First-principles data

Formula	Space group	Case	Functional	Remark	Result	observed
cesium tetrathioarsenate (110)	I4̄3m	-	DFT-r2SCAN	-	IP 3.73 eV	-
La₅Cu₆	Cmmm	-	DFT-r2SCAN	-	theoretical density 6.79 g/cc; formation energy with respect to competing phases 16 meV per atom; E_coh per atom 4.07 eV/atom; total DOS at the Fermi energy 0.74 per eV per atom	-
Mg₂P₂Se₆	R3̄	-	diffusion Monte Carlo on cohesion (with LDA's fixed nodes)	-	DMC cohesive energy 3.26 eV/atom	-
Cr₂Ir	Fd3̄m	-	DFT-r2SCAN	-	G-modulus 155 GPa; Young's modulus of elasticity 398 GPa	-
HfZr₃C₄	Pm3̄m	-	DFT-r2SCAN	-	cell volume per atom 12.9 Å^3/atom	-
MgMn₂I₆	P3̄1m	-	r²SCAN+U+rVV10	-	total magnetic moment per atom 0.00 μ_B/atom	-
α-Ti₂Be₁₇	-	-	the RPA on the volume (on r²SCAN's orbitals)	-	RPA atomic volume 8.76 Å^3/atom	-
Cs2SiF6	Fm-3m	-	diffusion Monte Carlo on cohesion (with LDA's fixed nodes)	-	DMC cohesive energy 4.75 eV/atom	-
ZnAlAsSe	Pmm2	-	DFT-r2SCAN	-	theoretical density 4.48 g/cc; formation energy with respect to competing phases 40 meV per atom; E_coh per atom 3.31 eV/atom	-
CdAs2	I4122	(110) surface	DFT-r2SCAN	-	surface energy γ 0.60 J/m²	-
Ta₂Mn₃Ru	P6₃/mmc	transition: Néel	r²SCAN disordered spins	-	mean-field estimate of T_N from the spin-disordered state 878 K	-
MgGa2SnN4	I-4	-	DFT-HSE06	-	computed E_g^dir 2.39 eV	-
ZrMo3N4	Pm-3m	-	DFT-r2SCAN	-	theoretical density 8.40 g/cc; formation energy with respect to competing phases 323 meV per atom; E_coh per atom 5.81 eV/atom; total DOS at the Fermi energy 0.49 per eV per atom	-
Ga2SiS	P-3m1	-	r²SCAN+rVV10	-	theoretical density 3.90 g/cc; formation energy with respect to competing phases 172 meV per atom; E_coh per atom 3.70 eV/atom; total DOS at the Fermi energy 0.17 per eV per atom	-
chlorine	Cmce	-	rev-vdW-DF2	-	formation energy -0.20 eV/atom	-
Ag₂In₂SeS₃	C2	-	DFT-HSE06	-	computed E_g 1.34 eV	-
Fe₂₃O₂₅	P1̄	-	r²SCAN+U	-	G-modulus 68 GPa; Young's modulus of elasticity 179 GPa	Fe0.92O (alloy, wüstite, Fm-3m): shear modulus = 46.1 GPa (single crystal, 298 K, Hill average from single-crystal moduli)
double perovskite Sr₂NdRuO₆	-	-	DFT-r2SCAN	4f moments left out	total magnetic moment per atom 0.00 μ_B/atom	-
Ca2Ge	Pnma	-	G0W0@r²SCAN	-	computed smallest vertical QP gap minus fundamental QP gap (G₀W₀ without e–h interaction) 0.00 eV	-
Te₁₇Se₁₂	P1	-	G0W0@r²SCAN (with r²SCAN's spin-orbit coupling added)	-	computed minimum direct band gap (G0W0+SOC) 1.01 eV; computed ΔE_g (direct minus fundamental, SOC-corrected G0W0) 0.06 eV	-
K₂AsS₃	C2/m	-	DFT-r2SCAN	-	formation energy -0.94 eV/atom	-
zinc-blende GaAs	F-43m	(311) surface	r²SCAN+rVV10	-	surface energy γ 1.04 J/m²	GaAs (F-43m): surface energy = 0.76 J/m² ((110) face, fracture surface energy)
Ti₃Ta₂C₄	P3̄m1	-	DFT-r2SCAN	-	total magnetic moment per atom 0.00 μ_B/atom	-
TaGaAl₂	I4/mmm	-	DFT-r2SCAN	-	bulk modulus B 145 GPa	-